DFT results

When the Cu-Na pair (Cu_Zn–Na_Zn) in zinc oxide (charge -1, spin 1/2, about Cs symmetry, nucleus: Cu with 4 O at 1.86 to 2.00 Å, part of the defect and with the most spin) is calculated with DD-PBE0 on HSE06 geometries (remark: not checked against measurements), the nuclear quadrupole coupling constant e²qQ/h of ⁶³Cu is 118 MHz.
We ran hybrid DFT (HSE06) on the C-Cu pair (C_O–Cu_i) in α-quartz silica (charge +2, spin 1/2, about C1 symmetry, nucleus: Cu with 2 O at 1.86 to 1.89 Å and 1 C at 2.11 Å, part of the defect, 2.11 Å from the atom with the most spin) (remark: not checked against measurements; may be spin-contaminated) and found that its nuclear quadrupole coupling constant e²qQ/h of ⁶³Cu is 76.3 MHz and its electric field gradient asymmetry parameter is 0.59.
We ran PBEsol on HSE06 geometries on Cu on the Si site (Cu_Si) in 3C-silicon carbide (space group No. 216) (3C polytype, charge +1, spin 1, about C3v symmetry, nucleus: Cu with 4 C at 2.00 to 2.03 Å, part of the defect and with the most spin) (remark: not checked against measurements) and found that its nuclear quadrupole coupling constant e²qQ/h of ⁶³Cu is -39.2 MHz.